Simulation summary

KSnAs [P3m1] was studied in DFT (LDA), where its E_f equals -0.41 eV per atom.
In₄Al₃P₇ [R3m] was studied in DFT-HSE06, where its E_f equals -0.48 eV per atom.
Within DFT-PBEsol, ordered Ba₀.₅Sr₀.₅CaGe [Pmn2₁] is found to have an E_f of -0.63 eV per atom.
Within BEEF-vdW, ordered W₀.₅Mo₀.₅Ge₀.₂₅Si₁.₇₅ [P4mm] is found to have an E_f of -0.33 eV per atom.
Within WC, AuCu₃Li₄ [P4/mmm] (remark: doubtful: it includes the strain energy of another functional's geometry) is found to have an E_f of -0.10 eV per atom.
TiOs₂Sn [Fm-3m] was studied in DFT-r2SCAN, where its E_f equals -0.32 eV per atom.
Within rVV10, CoRh3O8 [R-3m] is found to have an E_f of -0.83 eV per atom.
Within TPSS, MgCd₂ZnSO₃ [Pm] (remark: doubtful: it includes the strain energy of another functional's geometry) is found to have an E_f of -1.36 eV per atom.
ordered HfTa₀.₅Nb₀.₅Si₀.₅Ge₀.₅ [C2/c] was studied in PET-OMat-S (machine-learned potential), where its E_f equals -0.63 eV per atom.
Within DFT-PBEsol, BaSn2 [Fd-3m] is found to have an E_f of -0.61 eV per atom.
Within PET-OMat-S (machine-learned potential), Zr₂N [P-3m1] is found to have an E_f of -1.26 eV per atom.
Y₂IrNi₃ [R-3m] was studied in PET-OMat-S (machine-learned potential), where its E_f equals -0.56 eV per atom.
SrFeCoSi₂ [I-4m2] was studied in DFT (LDA) (remark: doubtful: it includes the strain energy of another functional's geometry), where its E_f equals -0.55 eV per atom.
MgBiS₂I [C2/m] was studied in PET-MAD-S 1.6 (machine-learned potential), where its E_f equals -1.00 eV per atom.
HfNb₃Sn₂ [Amm2] was studied in PET-OMat-S (machine-learned potential), where its E_f equals -0.18 eV per atom.
Within DFT-PBEsol, Li₂ScO₆Cl [R-3] is found to have an E_f of -1.23 eV per atom.